When the neutral v_S defect (site 6 of 6) in Zn7S6Se (space group R3m) (42-atom cell) is calculated with hybrid DFT (HSE06), the calculated largest spacing between adjacent energy levels near the Fermi level is 2.585 eV and the calculated HOMO-LUMO gap is 2.585 eV.
We ran DFT (r2SCAN) on the La3GaSi(010) surface (space group P2_1/m) (9.7 Å film) and found that its WF is 3.15 eV.
When a neutral Zr vacancy in Hf3Zr3NbN8 (space group R-3m) (30-atom cell) is calculated with DFT (r2SCAN), the average outward displacement of the defect's nearest neighbors is 0.112 angstrom and the largest displacement magnitude among host-lattice atoms is 0.176 angstrom.
We ran DFT (r2SCAN) on the β-B2O3(010) surface (9.2 Å film) and found that its VBM depth below vacuum is 8.29 eV.
When Ag4Pd2InSb (space group Immm) is calculated with DFT (r2SCAN), the density of states within about 0.4 eV of the Fermi energy is 0.356 states/eV per atom.
We ran DFT (r2SCAN) on Fr3RbCu3Ag (space group Fmmm) and found that its average nearest-neighbor distance around Cu (CN = 8) is 3.763 angstrom.
We ran DFT-PBEsol on the Mn_Ti defect (next to 8 Pt, 2 Ta and 2 Ti) in Ti2TaPt3 (space group Imma) (1 in 12) (remark: doubtful) and found that its substitutional energy is 1.10 eV.
When Li2SrAsH (space group Cmcm) is calculated with DFT-PBEsol, the θD from elastic constants is 377.9 K.
We ran PBEsol+DMFT on Ba2PdAg3Ga4 (space group P-4m2) and found that its maximum long-time d-shell magnetic moment in the paramagnetic phase is 0.014 Bohr magnetons, its maximum instantaneous local moment of a d shell is 0.659 Bohr magnetons and its quasiparticle mass enhancement factor m*/mb is 1.001.
We ran vdW-DF2 on the Mo_V defect in A15 V3Ni (1 in 24) and found that its density of states within about 0.4 eV of the Fermi energy is 1.369 states/eV per atom.
When a (010)-oriented slab of Rb2AgNbS4 (about 14 Å thick) is calculated with HISS+SOC, the calculated lowest direct bandgap is 2.926 eV.
We ran DFT (r2SCAN) on the (100) surface of HfCoSi (space group I4/mmm) (3.7 Å film) and found that its WF is 4.51 eV.